Calculated properties

Compound, Symmetry, System, lab value, Theory, Remark, Result
CrHg6, Fm-3m, -, -, WC, -, total magnetic moment per atom 0.56 μ_B/atom
PbSiO4, Cmmm, on the lattice of HfSiO4, -, DFT-PBEsol, doubtful, direction-averaged optical dielectric constant 5.255
YSc2GaN4, I4/mmm, -, -, DFT-r2SCAN, -, cell volume per atom 11.9 Å3/atom
HfSiGe2, P-4m2, -, -, DFT-PBEsol, -, ΔE_f 0.41 eV atom⁻¹
Au3CuSn4, C2/m, -1% biaxial strain in the (001) plane, -, DFT-PBEsol, -, DOS within ~0.2 eV of E_F 0.331 states/eV per atom; ΔE vs. the undeformed cell 1.680 meV atom⁻¹; mean biaxial stress (tension positive) -1.169 GPa
rocksalt CsBr, -, -4.5% biaxial strain in the (001) plane, "unstrained CsBr (cubic, Pm-3m): density 4.44 g/cm³", DFT-PBE, -, crystallographic density D_x 3.784 g cm⁻³; mean nearest-neighbour (NN) spacing 3.527 angstrom; shortest bond length from Cs to its first coordination sphere 3.527 angstrom; maximum first-shell Cs–neighbour separation r_max 3.753 angstrom; lattice strain perpendicular to the (001) planes 1.620 %
HfSn3O8, Pmmm, -, -, rev-vdW-DF2, -, effective mass of electrons 0.23 m_0
SnS2, I-42d, -4.5% biaxial strain in the (100) plane, -, DFT (LDA), -, cell volume per atom 23.9 Å3/atom